With AM05, we obtain for KRbSe2Zn [Ima2] a ΔHf of -1.0 eV atom⁻¹.
Calculations on Cl3PZn3 [Pm] with HSE06 yield a theoretical direct gap Eg,dir of 2.676 eV, a directionally averaged hole effective mass (harmonic mean) of 0.428 m_e, a G_Hill of 13.79 GPa, a VRH Young's modulus of 35.65 GPa, a ν_VRH of 0.292 and an isotropic aggregate VP of 3.851 km/s.
With PBEsol, we obtain for ordered Cu2CdSi0.5Ge0.5S4 [Pm] (remark: doubtful) a direction-averaged optical dielectric constant of 8.605 and a long-wavelength refractive index n∞ averaged over polarisation directions of 2.933.
With PET-OMAD-S (machine-learned potential), we obtain for CaMg2S3 [Immm] (remark: without LO-TO splitting) a highest phonon wavenumber at q = 0 (without LO–TO splitting) of 324 cm^-1.
Calculations on ordered Sc0.25In0.5Ga0.25N [Pmm2] with r2SCAN yield a volume of 12 Å³/atom.
Calculations on Ga3PAs2 [Imm2] (on the lattice of Al3PAs2) with r2SCAN yield an average nearest-neighbor distance of 2.399 Å and an average Ga-site bond length (4 nearest neighbors) of 2.428 Å.
With PET-MAD-S 1.6 (machine-learned potential), we obtain for Au2GaMgZn [P3m1] a wavenumber of the lowest-lying optical phonon at the Brillouin zone centre (negative if imaginary) of 56.27 cm^-1.
With HSE06, we obtain for HfNbRuZn [I4/mmm] a near-Fermi-level density of states (DOS, window half-width ≈ 0.4 eV) of 0.494 states/eV per atom, a G_Hill of 55.08 GPa, a VRH Young's modulus of 149.0 GPa, a highest Γ-point phonon frequency of the simulation cell of 220.9 cm^-1, a ΔE_mix vs. P4/mmm Hf2RuZn and P4/mmm Nb2RuZn of 63.59 meV/atom and a ν_VRH of 0.353.
With PBE0, we obtain for In2GaAsP2 [I-4m2] (remark: doubtful: the cell isn't fully relaxed) a volume of 25 Å³/atom.
Calculations on MoNbTa [I4/mmm] with r2SCAN+SOC yield a theoretical bandgap energy of 0.0 eV.
Calculations on HLuTe [P-6m2] with LDA yield a directionally averaged hole effective mass (harmonic mean) of 0.128 m_e, a G_Hill of 68.57 GPa, a VRH Young's modulus of 162.9 GPa, a c11 of 165.0 GPa, a c12 of 43.06 GPa and a c13 of 48.32 GPa.
With HSE06, we obtain for MgSiZr [P-6m2] a c13 of 68.39 GPa, a c33 of 112.3 GPa, a c44 of 66.88 GPa, a ν_VRH of 0.277, an isotropic aggregate VP of 6.231 km/s and an isotropic aggregate VS of 3.462 km/s.
Calculations on C4VZr3 [Cmmm] with PET-OMAD-S (machine-learned potential) yield a volume of 12 Å³/atom.
Calculations on YFI2 [P63/mmc] with HSE06+D3 yield a wavenumber of the lowest-lying optical phonon at the Brillouin zone centre (negative if imaginary) of 11.55 cm^-1.
Calculations on AlBSe4Zn [I-4] with r2SCAN+D4 (remark: doubtful: it includes the strain energy of another functional's geometry) yield a ΔHf of -0.6 eV atom⁻¹.
With HSE06, we obtain for MgLuAlO4 [Imma] (-1% uniaxial strain along [010]) a theoretical bandgap energy of 5.0 eV.